Simulation summary

crystal; case; theory; remark; result
Si–N bond cleavage by H2O, aided by H2PO4⁻(aq), in the Si(NH2)2F-NHSiH3 cluster model of silicon nitride; 3 additional explicit H₂O, etchant at 1 mol L⁻¹, alternative pathway (associative) rather than the lowest found; ωB97M-V/SMD//B3LYP-D4; "this method missed its lab check; ωB97M-V's Si-N barriers are far below those from measured etch rates"; free energy of activation ΔG_act (25 °C, max. rise from reactants or any prior minimum) 49.9 kJ mol⁻¹
the aqueous cleavage of the Si-H bond of SiH(SiH3)2-H (a cluster model of silicon) by HF2⁻ with NH4⁺; 3 further explicit waters, etchant at 1 mol/L, its parts already together, associative path; r²SCAN-D4/SMD//B3LYP-D4; this method missed its lab check; "free energy of activation ΔG_act (25 °C, max. rise from reactants or any prior minimum) 75.0 kJ mol⁻¹; decadic logarithm of the Eyring–Polanyi rate per bond in s⁻¹ at 25 °C with the pre-formed etchant complex at 1 mol dm⁻³ -0.4"
aqueous cleavage of the Ga-O bond of Ga(OH)2(H2O)-OZn(OH)(H2O)2 (a cluster model of an oxide of In, Ga, Zn or Sn, such as IGZO or ITO) by water; microsolvated by 3 additional waters, hydrolysis in pure water; r²SCAN-D4/SMD//B3LYP-D4; "this method missed its lab check; the metal has fewer neighbors than in many solids, so may react far more easily than its film; the metal may hold too few waters; ωB97M-V's barriers on metals are below measured ones; forms with a further bridge, which can be much lower, were left out"; "free energy of activation ΔG_act (25 °C, max. rise from reactants or any prior minimum) 46.0 kJ mol⁻¹; log10 of the reaction rate per bond in 1/s from the Eyring equation for pure water at 25 °C 4.7"
the aqueous cleavage of the Sb-O bond of Sb(OH)2-OSb(OH)2 (a cluster model of the native oxide of a III-V compound of Sb) by HF2⁻; 3 further explicit waters, etchant at 1 mol/L, associative path; ωB97M-V/C-PCM//B3LYP-D4; this method missed its lab check; "free energy of activation ΔG_act (25 °C, max. rise from reactants or any prior minimum) 29.4 kJ mol⁻¹; log10 of the reaction rate per bond in 1/s from the Eyring equation at 25 °C with 1 M etchant 7.6"
aqueous reaction Ge(OH)3-OH + H3PO4 (Ge-O bond cleavage); 3 additional explicit water molecules, 1 M etchant, associative mechanism; ωB97M-V/SMD//B3LYP-D4; this method missed its lab check; "free energy of activation ΔG_act (25 °C, max. rise from reactants or any prior minimum) 38.7 kJ mol⁻¹; log10 of the reaction rate per bond in 1/s from the Eyring equation at 25 °C with 1 M etchant 6.0; decimal logarithm of the second-order Eyring rate coefficient per bond in dm³ mol⁻¹ s⁻¹ at 25 °C and infinite dilution 6.0"
Ge–Si oxidation by HO2⁻(aq) in SiGe modeled as the GeH(SiH3)(OH)-SiH3 cluster; reactants plus 3 explicit H2O, etchant conc. 1 M, multistep oxidative route; r²SCAN-D4/SMD//B3LYP-D4; "this method missed its lab check; ωB97M-V's barriers for Ge and SiGe are far above those from measured etch rates"; "free energy of activation ΔG_act (25 °C, max. rise from reactants or any prior minimum) 21.8 kJ mol⁻¹; log10 of the reaction rate per bond in 1/s from the Eyring equation at 25 °C with 1 M etchant 9.0"
silicon–hydrogen bond hydrolysis in Si(OH)3-H by liquid water; neat H₂O, 3 added explicit H₂O, associative route other than the lowest-lying one located; ωB97M-V/SMD//B3LYP-D4; this method missed its lab check; free energy of activation ΔG_act (25 °C, max. rise from reactants or any prior minimum) 109.8 kJ mol⁻¹
the aqueous cleavage of the Si-O bond of SiF3-OSi(OSiH3)3 (a cluster model of SiO2) by HF2⁻; 3 further explicit waters, etchant at 1 mol/L, an alternative to the lowest path found, associative path; ωB97M-V/C-PCM//B3LYP-D4; "this method missed its lab check; rough, as a constrained structure stands in for a saddle"; free energy of activation ΔG_act (25 °C, max. rise from reactants or any prior minimum) 40.0 kJ mol⁻¹
the aqueous cleavage of the Si-O bond of Si(NH2)2(OH)-OSiH3 (a cluster model of silicon oxynitride) by water; 3 further explicit waters, in pure water, associative path; r²SCAN-D4/SMD//B3LYP-D4; "this method missed its lab check; probably overstates the barrier, as another protonated group would leave first"; "ΔG‡(25 °C, largest rise from reactants or any earlier minimum, incl. off-path) 64.6 kJ mol⁻¹; log10 of the reaction rate per bond in 1/s from the Eyring equation for pure water at 25 °C 1.5"
splitting of Si(OSiH3)3-SiH3 (a cluster standing in for silicon buried under its native oxide film) at its Si-Si bond by HF2⁻ dissolved in water; 3 additional explicit water molecules, 1 M etchant, associative mechanism; PBE0-D3(BJ)/SMD//B3LYP-D4; "this method missed its lab check; B3LYP-D4 and ωB97M-V disagree, so the saddle may be misplaced"; "free energy of activation ΔG_act (25 °C, max. rise from reactants or any prior minimum) 82.8 kJ mol⁻¹; log10 of the reaction rate per bond in 1/s from the Eyring equation at 25 °C with 1 M etchant -1.7"
breaking of the Si-O bond in Si(OH)3-OB(OH)3⁻ (a model cluster for borosilicate glass) by OH⁻ in aqueous solution; 3 additional explicit water molecules, 1 M etchant, associative mechanism; ωB97M-V/SMD//B3LYP-D4; "this method missed its lab check; continuum solvation is poor at so high a charge"; "free energy of activation ΔG_act (25 °C, max. rise from reactants or any prior minimum) 59.9 kJ mol⁻¹; log10 of the reaction rate per bond in 1/s from the Eyring equation at 25 °C with 1 M etchant 2.3; decimal logarithm of the second-order Eyring rate coefficient per bond in dm³ mol⁻¹ s⁻¹ at 25 °C and infinite dilution 2.8"
oxidative attack of Br2 on the Ge–S bond of the GeH2(OH)–SGeH3 cluster model of GeS2 in water; reactants plus 3 explicit H2O, etchant conc. 1 M, multistep oxidative route; r²SCAN-D4/SMD//B3LYP-D4; "this method missed its lab check; the vibrations don't confirm a saddle; B3LYP-D4 and ωB97M-V disagree, so the saddle may be misplaced"; "free energy of activation ΔG_act (25 °C, max. rise from reactants or any prior minimum) 32.7 kJ mol⁻¹; log10 of the reaction rate per bond in 1/s from the Eyring equation at 25 °C with 1 M etchant 7.1"